Calculated properties

Q: What does r2SCAN give for NaBa₂VO₅ [Pnma]?
A: The formation energy is -2.78 eV atom⁻¹.

Task: estimate the RPBE against the same structure result for Na3VO4 [Pnma] (compare: structure).
Answer: E − E_ref (RPBE, ref: lower-energy structure in the trial report) 5 meV per atom

Task: estimate the r2SCAN result for Ca₂CuSi₂ [Cmcm].
Answer: magnetization M 0.00 Bohr magnetons per atom

Task: estimate the r2SCAN result for the (100) surface of zinc-blende HgSe [F-43m] (another cut).
Answer: surface energy γ 1.10 J/m2

Task: estimate the RPBE result for LaNiGa₂(131) [Cmcm] (remark: on (131), nearest to Ga).
Answer: Ea(N₂(g) dissociative adsorption, RPBE) 0.93 eV, RPBE energy barrier for N₂ dissociation from the molecularly adsorbed state 1.29 eV and DFT-RPBE transition state energy for dissociative chemisorption of N₂ 0.93 eV

Q: What does PBE give for ScRe [P4/nmm]?
A: The volume per atom is 19.5 A^3/atom.

Task: estimate the r2SCAN result for Rh₂PbGe [Pmmn].
Answer: magnetization M 0.00 Bohr magnetons per atom

Task: estimate the RPBE result for the (110) surface of HfTi4Te4 [I4/m].
Answer: RPBE adsorption energy of H -0.23 eV

Task: estimate the r2SCAN+rVV10, against HSE06's band edges result for Ca on Y's site in YBiCl6 [Fdd2].
Answer: donor ionization energy ΔED from the conduction band edge 5.14 eV, dopant's acceptor transition level relative to the VBM 1.25 eV and deepest defect energy level (above the VBM or below the CBM, whichever is closer) 1.25 eV

Q: What does our DFT code (PBEsol) give for Si: the Si(001) surface with 4 O added, structure e2a0dd?
A: The E_rel (start = 0) is -2.11 eV.

Task: estimate the DD-RSH-CAM with spin-orbit coupling result for LiAlGeSe₄ [I222].
Answer: calculated energy band gap 3.07 eV

Q: What does HSE06 give for 2H-SiC?
A: The calculated direct band gap is 5.06 eV.
As measured, SiC (cubic, F-43m) has a smallest direct gap of 6.0 eV (300 K).

Q: What does r2SCAN give for ScRh₃C(111) [Pm3̄m]?
A: The surface energy γ is 2.10 J/m2.

Q: What does r2SCAN give for VNiB [Cmcm]?
A: The volume per atom is 9.5 A^3/atom.

Q: What does r2SCAN give for Pd₄Se [Cmcm]?
A: The D_calc is 9.57 g cm⁻³, the energy above the convex hull of competing phases is 44 meV per atom, the E_coh is 3.92 eV atom⁻¹ and the density of states at the Fermi level is 0.99 per eV per atom.
When Pd4Se (P-421c) is measured, the density is 10.74 g/cm³ (pycnometry).

Task: estimate the r2SCAN+rVV10 result for Yb [Fm3̄m].
Answer: formation energy 0.00 eV atom⁻¹

Q: What does HSE06+D3 give for Al₂SbAs [Pmc2₁]?
A: The formation energy is -0.33 eV atom⁻¹.

Task: estimate the r2SCAN+D4 result for Mo₂O₅Cl₂ [P1̄].
Answer: D_calc 3.67 g cm⁻³ and energy above the convex hull of competing phases 37 meV per atom

Task: estimate the r2SCAN result for brown phase BaNd₂CuO₅ (remark: 4f moments left out; the magnetic order is undecided).
Answer: magnetization M 0.11 Bohr magnetons per atom

Q: What does PBEsol line-up and work functions (HSE06 valence edge cancels) give for the Ca–ZnS–GaP(110) heterostructure with 2 atomic planes of ZnS?
A: The Fermi-level pinning factor S is 0.23.

Q: What does VASP (PBE) give for the C-terminated 3C-SiC(111) surface with 2/3 ML H and 1/3 ML OLi at a strain of −1% (remark: counted from the hydrogen-terminated face)?
A: The surface stress change Δτ is 0.771 N/m.

Task: estimate the r2SCAN result for ThNi₄In [F4̄3m] (remark: the magnetic order is undecided).
Answer: maximum on-site magnetic moment 0.13 μB, magnetisation μ0M 0.05 T, abs((N_↑ − N_↓)/(N_↑ + N_↓)) at EF 14 % and energy of the lowest non-ferromagnetic order relative to the ferromagnetic state 1 meV per magnetic atom

Task: estimate the r2SCAN+rVV10 result for Zr₂Ru₃Sb₂ [R3m].
Answer: volume per atom 18.2 A^3/atom

Task: estimate the PBE result for the oxygen-bridged dimer HO–Si(NH)(O)–O–Si–Br on a surface strained by +2%.
Answer: strain and steric energy 0.43 eV per dimer